First-principles data

reaction CHCCHCCH* + O* → CHCCHCC* + OH* on the Ir(100) surface / rev-vdW-DF2 / TS C···H distance (bond cleavage) 1.33 Å / TS H···O distance (bond formation) 1.26 Å / imaginary frequency of the transition state (magnitude, rigid slab) 1298 cm^-1 / Q$_{ads}$^TS (Bader, net) -1.25 e / zero-point energy correction to the forward activation energy -0.14 eV